Heusler Co2FeSn (Fm-3m) was studied in r²SCAN, for the best-conducting or the mean polarisation, where its lowest plasmon energy for the electric field along the most conductive direction or averaged over directions equals 1.14 eV.
Sr4Ir3C5 (C2/m) was studied in r²SCAN, for the best-conducting or the mean polarisation, where its lowest plasmon energy for the electric field along the most conductive direction or averaged over directions equals 1.51 eV.
PaHfCo2 (I4/mmm) was studied in r²SCAN, for the best-conducting or the mean polarisation (remark: above a zero of ε1 at 0.97 eV that is too damped to count), where its lowest plasmon energy for the electric field along the most conductive direction or averaged over directions equals 16.30 eV.
Within r²SCAN, for the best-conducting or the mean polarisation, TiMo3N4 (Pm-3m) (remark: above a zero of ε1 at 3.80 eV that is too damped to count) is found to have a lowest plasmon energy for the electric field along the most conductive direction or averaged over directions of 12.51 eV.
Within r²SCAN, for the best-conducting or the mean polarisation, Sr3Pd2Au3 (P-62m) (remark: above a zero of ε1 at 5.65 eV that is too damped to count) is found to have a lowest plasmon energy for the electric field along the most conductive direction or averaged over directions of 7.42 eV.
RhCu2Al7 (P4/mnc) was studied in r²SCAN, for the best-conducting or the mean polarisation (remark: above a zero of ε1 at 1.02 eV that is too damped to count), where its lowest plasmon energy for the electric field along the most conductive direction or averaged over directions equals 16.86 eV.
Within r²SCAN, for the best-conducting or the mean polarisation, KAu3Sn3 (Pmmn) is found to have a lowest plasmon energy for the electric field along the most conductive direction or averaged over directions of 11.27 eV.
Within r²SCAN, for the best-conducting or the mean polarisation, AcCu2Al5 (Immm) (remark: above a zero of ε1 at 1.13 eV that is too damped to count) is found to have a lowest plasmon energy for the electric field along the most conductive direction or averaged over directions of 13.86 eV.
Within PBEsol, for the best-conducting or the mean polarisation, Ti2Ta2In (I4/mmm) (wavelength: 555, thickness: 200) (remark: above a zero of ε1 at 0.98 eV that is too damped to count) is found to have a lowest plasmon energy for the electric field along the most conductive direction or averaged over directions of 18.27 eV.
Pt5B2 (C2/c) was studied in r²SCAN, for the best-conducting or the mean polarisation (remark: above a zero of ε1 at 2.59 eV that is too damped to count), where its lowest plasmon energy for the electric field along the most conductive direction or averaged over directions equals 21.82 eV.
Within r²SCAN, for the best-conducting or the mean polarisation, NbGa3 (I4/mmm) (remark: above a zero of ε1 at 0.37 eV that is too damped to count) is found to have a lowest plasmon energy for the electric field along the most conductive direction or averaged over directions of 15.95 eV.
Zr5N6 (C2/m) was studied in r²SCAN, for the best-conducting or the mean polarisation, where its lowest plasmon energy for the electric field along the most conductive direction or averaged over directions equals 1.95 eV.
Rh7Ir2 (P-3m1) was studied in r²SCAN, for the best-conducting or the mean polarisation, where its lowest plasmon energy for the electric field along the most conductive direction or averaged over directions equals 9.17 eV.
Within r²SCAN, for the best-conducting or the mean polarisation, Ti5FeSb2 (I4/mcm) (remark: above a zero of ε1 at 2.36 eV that is too damped to count) is found to have a lowest plasmon energy for the electric field along the most conductive direction or averaged over directions of 18.64 eV.
Ti5Ge2Sb2 (Cmce) was studied in r²SCAN, for the best-conducting or the mean polarisation (remark: above a zero of ε1 at 0.56 eV that is too damped to count), where its lowest plasmon energy for the electric field along the most conductive direction or averaged over directions equals 18.49 eV.
Within r²SCAN, for the best-conducting or the mean polarisation, Ta4Al3 (P6/mmm) (remark: above a zero of ε1 at 1.12 eV that is too damped to count) is found to have a lowest plasmon energy for the electric field along the most conductive direction or averaged over directions of 19.75 eV.
Within r²SCAN, for the best-conducting or the mean polarisation, ThOs2Ge2 (I4/mmm) (remark: above a zero of ε1 at 1.74 eV that is too damped to count) is found to have a lowest plasmon energy for the electric field along the most conductive direction or averaged over directions of 16.69 eV.
Ru3IrO8 (Immm) was studied in r²SCAN, for the best-conducting or the mean polarisation (remark: above a zero of ε1 at 0.43 eV that is too damped to count), where its lowest plasmon energy for the electric field along the most conductive direction or averaged over directions equals 10.52 eV.
Within r²SCAN+rVV10, for the best-conducting or the mean polarisation, La4Bi2O (I4/mmm) (remark: above a zero of ε1 at 1.53 eV that is too damped to count) is found to have a lowest plasmon energy for the electric field along the most conductive direction or averaged over directions of 8.92 eV.
2H-TaTe2 (P63/mmc) was studied in r²SCAN, for the best-conducting or the mean polarisation (remark: above a zero of ε1 at 0.63 eV that is too damped to count), where its lowest plasmon energy for the electric field along the most conductive direction or averaged over directions equals 18.90 eV.
TlTcO3 (Pm-3m) was studied in r²SCAN, for the best-conducting or the mean polarisation (remark: above a zero of ε1 at 2.05 eV that is too damped to count), where its lowest plasmon energy for the electric field along the most conductive direction or averaged over directions equals 12.13 eV.
Within r²SCAN, for the best-conducting or the mean polarisation, Co5GaB2 (Immm) (remark: above a zero of ε1 at 2.99 eV that is too damped to count) is found to have a lowest plasmon energy for the electric field along the most conductive direction or averaged over directions of 14.41 eV.
Within r²SCAN, for the best-conducting or the mean polarisation, ScHfSi2 (Amm2) (remark: above a zero of ε1 at 1.65 eV that is too damped to count) is found to have a lowest plasmon energy for the electric field along the most conductive direction or averaged over directions of 17.67 eV.
Within r²SCAN+rVV10, for the best-conducting or the mean polarisation, Sc4Sb3Te (P63/mmc) (remark: above a zero of ε1 at 0.78 eV that is too damped to count) is found to have a lowest plasmon energy for the electric field along the most conductive direction or averaged over directions of 15.95 eV.
BiSc3Te2 (Immm) was studied in r²SCAN, for the best-conducting or the mean polarisation (remark: above a zero of ε1 at 1.23 eV that is too damped to count), where its lowest plasmon energy for the electric field along the most conductive direction or averaged over directions equals 16.13 eV.
Within r²SCAN, for the best-conducting or the mean polarisation, Sr2RuNbO6 (P21/c) (wavelength: 633, thickness: 10) is found to have a lowest plasmon energy for the electric field along the most conductive direction or averaged over directions of 0.88 eV.
Within r²SCAN, for the best-conducting or the mean polarisation, Sc2GaAs (Cmcm) (remark: above a zero of ε1 at 1.11 eV that is too damped to count) is found to have a lowest plasmon energy for the electric field along the most conductive direction or averaged over directions of 16.03 eV.
Sc3TiPd4 (P4/mmm) was studied in r²SCAN, for the best-conducting or the mean polarisation (remark: above a zero of ε1 at 2.30 eV that is too damped to count), where its lowest plasmon energy for the electric field along the most conductive direction or averaged over directions equals 10.80 eV.
La4Te3S (Pm-3m) was studied in r²SCAN+rVV10, for the best-conducting or the mean polarisation (remark: above a zero of ε1 at 1.98 eV that is too damped to count), where its lowest plasmon energy for the electric field along the most conductive direction or averaged over directions equals 10.67 eV.
Within r²SCAN, for the best-conducting or the mean polarisation, Ti2Te (C2/m) (remark: above a zero of ε1 at 0.76 eV that is too damped to count) is found to have a lowest plasmon energy for the electric field along the most conductive direction or averaged over directions of 17.86 eV.
Within r²SCAN, for the best-conducting or the mean polarisation, Hf3C2O (C2/m) (remark: above a zero of ε1 at 2.54 eV that is too damped to count) is found to have a lowest plasmon energy for the electric field along the most conductive direction or averaged over directions of 19.71 eV.
Ta5GaSn2 (I4/mcm) was studied in r²SCAN, for the best-conducting or the mean polarisation (remark: above a zero of ε1 at 0.99 eV that is too damped to count), where its lowest plasmon energy for the electric field along the most conductive direction or averaged over directions equals 19.50 eV.